lutetium(III) nitride in Fm-3m, (001) slab, d<sub>slab</sub> = 14.3 Å / PBE / electron affinity (EA) 3.12 eV
GaAlP2 in P-4m2, neutral P vacancy, 32-atom cell / PBE (remark: doubtful) / net spin magnetic moment per cell 0.473 μB / maximum atom-resolved spin moment 0.061 μB
Si4GeC3 in P-43m, N substituting for Ge, 1 in 4 / PBEsol (remark: doubtful: it includes the strain energy of another functional's geometry) / ΔE<sub>sub</sub> -4.77 eV
In<sub>2</sub>NP in P3m1, (11-20) slab, d<sub>slab</sub> = 7.6 Å / PBEsol / theoretical smallest direct gap 0.671 eV
ordered Sr<sub>0.75</sub>Ca<sub>0.25</sub>Pb<sub>3</sub> in Im-3m / r2SCAN (remark: doubtful) / average DOS within approximately ±0.4 eV of the Fermi level 0.434 states/eV per atom
zinc telluride in F-43m, (110) slab, d<sub>slab</sub> = 17.3 Å / PBEsol / nearest-neighbor distance averaged over all atoms 2.601 Å / film thickness t from the outermost nuclear positions 15.41 Å / shortest interatomic distance 2.572 Å
chalcopyrite lithium indium ditelluride in I-42d / PBE+D3(BJ) / theoretical band gap E<sub>g</sub> 1.42 eV; vs experiment: band gap = 1.46 eV (chalcopyrite)
CdHg<sub>2</sub>Zn<sub>3</sub>Se<sub>3</sub>Te<sub>3</sub> in P31m / revPBE / Voigt–Reuss–Hill shear modulus 14.04 GPa / Hill Young's modulus E<sub>H</sub> 37.49 GPa / highest zone-center phonon frequency of the computed cell 179.7 cm^-1 / Poisson's ratio ν<sub>H</sub> in the Hill approximation 0.335 / polycrystalline longitudinal elastic wave velocity v<sub>l</sub> 3.112 km/s / polycrystalline shear wave velocity 1.548 km/s
SrHfCO in R3m, (11-20) slab, d<sub>slab</sub> = 3.4 Å / HSE06@PBE / theoretical smallest direct gap 1.429 eV
ordered In<sub>0.5</sub>Ga<sub>0.5</sub>Se in P-3m1 / PBEsol+D3(BJ) (remark: doubtful: it includes the strain energy of another functional's geometry) / E<sub>form</sub> -0.48 eV per atom
RuCo<sub>2</sub> in P-3m1 / SevenNet-l3i5 (machine-learned potential) (remark: not the ground state) / E<sub>form</sub> 0.12 eV per atom
Be2CdZnTe3Se in Cm, (010) surface, 4.1 Å film / r2SCAN (remark: doubtful: it includes the strain energy of another functional's geometry) / surface formation energy 0.26 J m-2